First-principles data

| compound | space group | system | theory | remark | result |
|---|---|---|---|---|---|
| Ni3Mg2As | P6_3/mmc | In incorporated on the Mg sublattice (InMg), 1 of 12 replaced | mBEEF | - | DOS within ~0.4 eV of E_F 0.475 states/eV per atom |
| L12 TaRh3 | Pm-3m | Mo substituting for Rh, 1 in 24 | r2SCAN | - | DOS within ~0.4 eV of E_F 0.584 states/eV per atom |
| Y3Ru2Ni | P4/mmm | neutral Ru-on-Y antisite (8-fold site), 24-atom cell | r2SCAN | - | DOS within ~0.4 eV of E_F 0.589 states/eV per atom; spin polarisation near the Fermi level -2.81 %; cell spin magnetic moment 3.368 Bohr magnetons; largest local spin magnetic moment μ_spin 1.524 Bohr magnetons |
| ordered Hf0.5Zr0.5Cr2 | F-43m | - | vdW-DF | - | DOS within ~0.4 eV of E_F 0.821 states/eV per atom |
| Nb2NiSi2 | Immm | neutral Ni-on-Nb antisite, 35-atom cell | r2SCAN | - | DOS within ~0.4 eV of E_F 0.390 states/eV per atom |
| InGaNAs | Pmm2 | neutral In vacancy, 32-atom cell | TM | - | DOS within ~0.4 eV of E_F 0.119 states/eV per atom |
| Sc5AsTe5 | C2/m | - | HISS | - | DOS within ~0.4 eV of E_F 0.299 states/eV per atom |
| Ca2SrBa9 | P4/mmm | neutral C interstitial (C_i), 24-atom supercell | r2SCAN | - | DOS within ~0.4 eV of E_F 1.423 states/eV per atom |
| AlMn | Pm-3m | Bi incorporated on the Mn sublattice (BiMn), 1 of 16 replaced | HSE06 | - | DOS within ~0.4 eV of E_F 0.349 states/eV per atom; spin polarisation near the Fermi level -48.97 %; largest local spin magnetic moment μ_spin 4.102 Bohr magnetons |
| TaRu3B | Pm-3m | neutral Ta-on-Ru antisite, 35-atom cell | HSE06 | - | DOS within ~0.4 eV of E_F 0.287 states/eV per atom |
| Zr6AuGa | Pm-3 | Si substituting for Ga, 1 in 4 | PBEsol | - | DOS within ~0.4 eV of E_F 0.849 states/eV per atom |
| ZnY2DyMg3Si2 | Amm2 | - | PBEsol | - | DOS within ~0.4 eV of E_F 0.889 states/eV per atom; spin polarisation near the Fermi level -56.41 %; largest local spin magnetic moment μ_spin 4.569 Bohr magnetons |
| Pd2Zr | I4/mmm | neutral C interstitial (C_i), 27-atom supercell | r2SCAN+SOC | - | DOS within ~0.4 eV of E_F 0.467 states/eV per atom |
| Sc3Sb2Te | P6_3/mmc | neutral Te interstitial (Te_i), 48-atom supercell | r2SCAN+SOC | - | DOS within ~0.4 eV of E_F 0.403 states/eV per atom |
| PdMg3Ca2 | R-3m | Zn incorporated on the Mg sublattice (ZnMg), 16.7% Zn-doped | HSE06 | - | DOS within ~0.4 eV of E_F 0.460 states/eV per atom |
| PdCr2Te4 | I41/amd | - | LDA | - | DOS within ~0.4 eV of E_F 0.604 states/eV per atom; spin polarisation near the Fermi level 23.04 %; largest local spin magnetic moment μ_spin 2.848 Bohr magnetons |
| Ru2Mo2CN | Pm | - | r2SCAN+SOC | - | DOS within ~0.4 eV of E_F 0.577 states/eV per atom |
| GaPd6CaSr | Cm | - | r2SCAN | - | DOS within ~0.4 eV of E_F 0.341 states/eV per atom; G_H 34.99 GPa; Young's modulus (Voigt–Reuss–Hill average) 94.36 GPa; excess enthalpy over a mechanical mixture of C2/m Ca2Pd6Ga and C2/m Sr2Pd6Ga 3.870 meV per atom; polycrystalline Poisson's ratio ν (Hill average) 0.348; longitudinal sound velocity v_l (polycrystalline) 4.256 km s⁻¹ |
| Al3Rh | P4_2/mnm | Ge incorporated on the Al sublattice (GeAl) (2-fold site), 1 of 24 replaced | HISS | - | DOS within ~0.4 eV of E_F 0.166 states/eV per atom |
| TaW3Se5Te3 | P3m1 | neutral Se interstitial, 48-atom cell | r2SCAN | doubtful: the cells may differ in a second way, such as a distortion that only some of them made, so their differences needn't come from the stated change | DOS within ~0.4 eV of E_F 0.348 states/eV per atom |
| Ga2Co2Ir2FeMn | P-4m2 | - | PBEsol | - | DOS within ~0.4 eV of E_F 0.486 states/eV per atom; spin polarisation near the Fermi level 28.04 %; largest local spin magnetic moment μ_spin 3.132 Bohr magnetons |
| ordered Hf0.2Ti0.8N | I4/mmm | - | HSE06 | - | DOS within ~0.4 eV of E_F 0.334 states/eV per atom |
| MoTaS4 | P1 | neutral S vacancy (VS) (site 4 of 4), 36-atom supercell | r2SCAN+D3(BJ) | - | DOS within ~0.4 eV of E_F 0.359 states/eV per atom |
| Ni2MoSi3 | R3m | - | r2SCAN | - | DOS within ~0.4 eV of E_F 0.446 states/eV per atom |
| Ti4PdS8 | C2/m | neutral S vacancy (site 2 of 3), 26-atom cell | HSE06 | - | DOS within ~0.4 eV of E_F 0.326 states/eV per atom |
| Sn2InAu2Sb | R3m | - | r2SCAN | - | DOS within ~0.4 eV of E_F 0.387 states/eV per atom |
| ordered InTe0.4Se0.2S0.4 | C2/m | neutral S interstitial (S_i), 30-atom supercell | PBEsol | - | DOS within ~0.4 eV of E_F 0.350 states/eV per atom |
| Sr3In2Sn2 | Immm | Al substituting for Sn, 1 in 10 | r2SCAN+SOC | - | DOS within ~0.4 eV of E_F 0.319 states/eV per atom |
| Zr3S3Se2Te | P3m1 | Sb substituting for Zr (next to 6 S), 1 in 12 | r2SCAN+rVV10 | - | DOS within ~0.4 eV of E_F 0.123 states/eV per atom |
| MnCuBr6 | C2/m | Bi incorporated on the Cu sublattice (BiCu), 1 of 4 replaced | r2SCAN+rVV10 | - | DOS within ~0.4 eV of E_F 0.362 states/eV per atom; spin polarisation near the Fermi level 31.31 %; cell spin magnetic moment 16 Bohr magnetons; largest local spin magnetic moment μ_spin 3.597 Bohr magnetons |
| Au2InSb | Pm | neutral In antisite on the Au site (InAu) (next to 2 Au, 2 In and 4 Sb), 32-atom supercell | HSE06 | - | DOS within ~0.4 eV of E_F 0.331 states/eV per atom |
| Zn6Au6Ca | P6/mmm | neutral H interstitial (H_i), 39-atom supercell | HISS | - | DOS within ~0.4 eV of E_F 0.261 states/eV per atom |